Simulation summary

* TiNiPt<sub>2</sub> (I4/mmm): r²SCAN colour parameter L* 82, CIELAB a* 0.00, b* coordinate in CIELAB colour space -7, C*<sub>ab</sub> 7
* Sc2MnSi2 (P4/mbm): r²SCAN colour parameter L* 73, CIELAB a* -2, b* coordinate in CIELAB colour space 1, C*<sub>ab</sub> 2
* HfCuSi (P4/nmm): r²SCAN colour parameter L* 73, CIELAB a* -1, b* coordinate in CIELAB colour space 0.00, C*<sub>ab</sub> 1
* YNiPdGe<sub>2</sub> (I-4m2): r²SCAN colour parameter L* 70, CIELAB a* 1, b* coordinate in CIELAB colour space -4, C*<sub>ab</sub> 4
* TiRh<sub>5</sub>As (P4/mmm): r²SCAN colour parameter L* 81, CIELAB a* -2, b* coordinate in CIELAB colour space -7, C*<sub>ab</sub> 7
* Mo (Pm-3n): r²SCAN colour parameter L* 86, CIELAB a* 0.00, b* coordinate in CIELAB colour space 4, C*<sub>ab</sub> 4
* RuIrZn<sub>6</sub> (Pmm2): r²SCAN colour parameter L* 80, CIELAB a* -1, b* coordinate in CIELAB colour space 5, C*<sub>ab</sub> 5
* LaFeGe<sub>3</sub> (I4mm): r²SCAN colour parameter L* 79, CIELAB a* -2, b* coordinate in CIELAB colour space 1, C*<sub>ab</sub> 3
* CaMgAuGa (C2/m): r²SCAN colour parameter L* 81, CIELAB a* 2, b* coordinate in CIELAB colour space 2, C*<sub>ab</sub> 3
* Ca<sub>3</sub>Ag<sub>4</sub>Al<sub>4</sub> (I-43m): r²SCAN colour parameter L* 84, CIELAB a* -3, b* coordinate in CIELAB colour space 4, C*<sub>ab</sub> 5
* Sr<sub>2</sub>Ir<sub>3</sub>Ge<sub>5</sub> (Ibam): r²SCAN colour parameter L* 74, CIELAB a* 0.00, b* coordinate in CIELAB colour space 5, C*<sub>ab</sub> 5
* PtNiLaSb2 (P4/nmm): r²SCAN colour parameter L* 75, CIELAB a* 1, b* coordinate in CIELAB colour space 4, C*<sub>ab</sub> 4
* Y<sub>6</sub>IrSi<sub>2</sub> (P-62m): r²SCAN colour parameter L* 69, CIELAB a* 2, b* coordinate in CIELAB colour space -4, C*<sub>ab</sub> 4
* La<sub>4</sub>Mg<sub>3</sub>Sn (R-3m): r²SCAN colour parameter L* 79, CIELAB a* 0.00, b* coordinate in CIELAB colour space -1, C*<sub>ab</sub> 1
* Sc8As4PS3 (R-3m): r²SCAN colour parameter L* 64, CIELAB a* -2, b* coordinate in CIELAB colour space -2, C*<sub>ab</sub> 3
* SrIrIn (C2/m): r²SCAN colour parameter L* 75, CIELAB a* 0.00, b* coordinate in CIELAB colour space 1, C*<sub>ab</sub> 1
* NbW2MoB4 (Amm2): r²SCAN colour parameter L* 78, CIELAB a* 2, b* coordinate in CIELAB colour space 1, C*<sub>ab</sub> 2
* FeCoB (Fmmm): r²SCAN colour parameter L* 78, CIELAB a* 2, b* coordinate in CIELAB colour space 0.00, C*<sub>ab</sub> 2
* MnRhPt<sub>2</sub> (P4/mmm): r²SCAN colour parameter L* 84, CIELAB a* -1, b* coordinate in CIELAB colour space 1, C*<sub>ab</sub> 2
* TiSbTe<sub>4</sub> (C2/m): r²SCAN+rVV10 colour parameter L* 71, CIELAB a* 1, b* coordinate in CIELAB colour space -6, C*<sub>ab</sub> 6
* Y<sub>4</sub>Mg<sub>3</sub>Cu (P4/mmm): r²SCAN colour parameter L* 77, CIELAB a* 2, b* coordinate in CIELAB colour space 2, C*<sub>ab</sub> 3
* SmNiGa<sub>2</sub> (Cmmm): r²SCAN colour parameter L* 73, CIELAB a* 1, b* coordinate in CIELAB colour space 7, C*<sub>ab</sub> 7
* Mg<sub>2</sub>ZrPt<sub>9</sub> (P4/mmm): r²SCAN colour parameter L* 82, CIELAB a* -3, b* coordinate in CIELAB colour space -7, C*<sub>ab</sub> 7
* Mg<sub>4</sub>Ir<sub>2</sub>InGe (P-6m2): r²SCAN colour parameter L* 76, CIELAB a* 5, b* coordinate in CIELAB colour space 9, C*<sub>ab</sub> 10